Task: estimate the HSE06+SOC result for Al0.375Ga0.625N/GaN on GaN(0001) (remark: this method failed a lab check: barrier for holes).
Answer: VBO (Al0.375Ga0.625N relative to GaN) -0.236 eV

Task: estimate the r2SCAN result for Pb on GaN(0001).
Answer: interfacial energy per unit area (γ_int) 1.37 J/m^2